According to r²SCAN, CoLa$_{2}$Si$_{3}$ in No. 191 has a cell volume per atom of 20.9 Å³ per atom.
According to HSE06, Ca2OI2 in R-3m has a calculated lowest direct bandgap of 3.28 eV.
According to r²SCAN, FeNa$_{2}$CsAs$_{2}$ in No. 12 has a crystal density of 3.80 g/cc and a crystal binding energy relative to isolated atoms of 2.58 eV atom⁻¹.
According to r²SCAN+rVV10, Th$_{2}$SrO$_{2}$N$_{2}$ in No. 166 has a net magnetization of 0.00 μB per atom.
At the r²SCAN level, thulium manganese germanide (TmMn4Ge) in #63 (remark: 4f moments left out; the magnetic order is undecided) shows a net magnetization of 0.00 μB per atom.
According to r²SCAN, spinel CdY$_{2}$Se$_{4}$ in No. 227 has a formation energy per atom of -1.78 eV atom⁻¹.
At the HSE06 level, Ni$_{2}$GeO$_{4}$ in No. 227 shows a redshift of the HSE06 gap E$_{g}$ upon FM alignment of the moments of 0.16 eV and a HSE06 band gap in the ferromagnetic state of 3.75 eV.
According to r²SCAN+rVV10, Mg3TeSeS in #4 has a crystal density of 3.20 g/cc, a formation energy ΔE$_{cp}$ relative to the most competing phases of 37 meV/atom and a crystal binding energy relative to isolated atoms of 3.65 eV atom⁻¹.